Computed values

KCuHgF<sub>6</sub> [P312, #149] / r2SCAN shifted to the HSE06 gap / n<sub>∞</sub>: 1.57 / ion-clamped dielectric constant: 2.47 / 589 nm refractive index: 1.61 / Δn (long-wavelength limit): 0.073 / Δn(589 nm): 0.091 / Abbe number: 19
BaHfF6 [R-3m] / r2SCAN shifted to the HSE06 gap / n<sub>∞</sub>: 1.52 / ion-clamped dielectric constant: 2.32 / 589 nm refractive index: 1.53 / Δn (long-wavelength limit): 0.025 / Δn(589 nm): 0.026 / Abbe number: 93
TlY(SO<sub>4</sub>)<sub>2</sub> [C2/m, #12] / r2SCAN shifted to the HSE06 gap / n<sub>∞</sub>: 1.63 / ion-clamped dielectric constant: 2.66 / 589 nm refractive index: 1.65 / Δn (long-wavelength limit): 0.024 / Δn(589 nm): 0.025 / Abbe number: 53
Mn2(CO3)3 [P1] / r2SCAN+U shifted to the HSE06 gap / n<sub>∞</sub>: 1.82 / ion-clamped dielectric constant: 3.31 / 589 nm refractive index: 1.99 / Δn (long-wavelength limit): 0.218 / Δn(589 nm): 0.416 / E<sub>onset</sub> (direct absorption, α = 1/μm): 2.41 eV
NaBaIF2 [P4mm] / r2SCAN shifted to the HSE06 gap + spin-orbit coupling / n<sub>∞</sub>: 1.65 / ion-clamped dielectric constant: 2.74 / 589 nm refractive index: 1.68 / Δn (long-wavelength limit): 0.033 / Δn(589 nm): 0.038 / Abbe number: 33
indium oxyhydroxide [P2<sub>1</sub>3, #198] / r2SCAN shifted to the HSE06 gap / n<sub>∞</sub>: 1.94 / ion-clamped dielectric constant: 3.78 / 589 nm refractive index: 1.99 / Abbe number: 27 / E<sub>onset</sub> (direct absorption, α = 1/μm): 3.53 eV / computed E<sub>onset</sub> − E<sub>g</sub>: 0.17 eV
monoclinic Na₂Pb₂USe₆ [C2/m] / r2SCAN+rVV10 shifted to the HSE06 gap / n<sub>∞</sub>: 2.79 / ion-clamped dielectric constant: 7.77 / 589 nm refractive index: 3.52 / Δn (long-wavelength limit): 0.414 / Δn(589 nm): 1.026 / E<sub>onset</sub> (direct absorption, α = 1/μm): 2.09 eV
Ba<sub>2</sub>LuCu<sub>3</sub>O<sub>6</sub> [P4/mmm, #123] / r2SCAN shifted to the HSE06 gap / n<sub>∞</sub>: 2.19 / ion-clamped dielectric constant: 4.79 / 589 nm refractive index: 2.31 / Δn (long-wavelength limit): 0.327 / Δn(589 nm): 0.434 / E<sub>onset</sub> (direct absorption, α = 1/μm): 3.12 eV
CdSe [P63mc] / r2SCAN+rVV10 shifted to the HSE06 gap / n<sub>∞</sub>: 2.48 / ion-clamped dielectric constant: 6.13 / 589 nm refractive index: 2.67 / Δn (long-wavelength limit): 0.003 / Δn(589 nm): 0.013 / E<sub>onset</sub> (direct absorption, α = 1/μm): 1.58 eV; vs lab value: CdSe (phase not stated): refractive index 2.45 (wavelength 1-8 um); CdSe (wurtzite, P63mc): electronic permittivity 5.8, size of the birefringence 0.019 (single crystal)
Rb<sub>2</sub>Nd(NO<sub>3</sub>)<sub>5</sub>·4H<sub>2</sub>O [Cc, #9] / r2SCAN shifted to the HSE06 gap / n<sub>∞</sub>: 1.57 / ion-clamped dielectric constant: 2.46 / 589 nm refractive index: 1.59 / Δn (long-wavelength limit): 0.042 / Δn(589 nm): 0.044 / Abbe number: 45
NaCaYCl6 [P-31c] / r2SCAN+rVV10 shifted to the HSE06 gap / n<sub>∞</sub>: 1.68 / ion-clamped dielectric constant: 2.83 / 589 nm refractive index: 1.71 / Δn (long-wavelength limit): 0.022 / Δn(589 nm): 0.024 / Abbe number: 43
CdAl<sub>4</sub>S<sub>7</sub> [Pmn2<sub>1</sub>, #31] / r2SCAN+rVV10 shifted to the HSE06 gap / n<sub>∞</sub>: 2.06 / ion-clamped dielectric constant: 4.25 / 589 nm refractive index: 2.13 / Δn (long-wavelength limit): 0.080 / Δn(589 nm): 0.096 / Abbe number: 21
Al<sub>3</sub>AsSe<sub>3</sub> [Cm, #8] / r2SCAN+rVV10 shifted to the HSE06 gap / n<sub>∞</sub>: 2.48 / ion-clamped dielectric constant: 6.14 / 589 nm refractive index: 2.62 / Δn (long-wavelength limit): 0.037 / Δn(589 nm): 0.032 / E<sub>onset</sub> (direct absorption, α = 1/μm): 3.08 eV
Na3Li3Sc2F12 [Ia-3d] / r2SCAN shifted to the HSE06 gap / n<sub>∞</sub>: 1.40 / ion-clamped dielectric constant: 1.96 / 589 nm refractive index: 1.41 / Abbe number: 89 / E<sub>onset</sub> (direct absorption, α = 1/μm): 9.52 eV / computed E<sub>onset</sub> − E<sub>g</sub>: 0.11 eV
Hf2Pd2AlBi [I-42d] / r2SCAN shifted to the HSE06 gap + spin-orbit coupling / n<sub>∞</sub>: 4.43 / ion-clamped dielectric constant: 19.6 / 589 nm refractive index: 5.01 / Δn (long-wavelength limit): 0.040 / Δn(589 nm): 0.317 / E<sub>onset</sub> (direct absorption, α = 1/μm): 1.01 eV
AcSeF [P6<sub>3</sub>/mmc, #194] / r2SCAN shifted to the HSE06 gap / n<sub>∞</sub>: 2.24 / ion-clamped dielectric constant: 5.02 / 589 nm refractive index: 2.33 / Δn (long-wavelength limit): 0.069 / Δn(589 nm): 0.080 / Abbe number: 17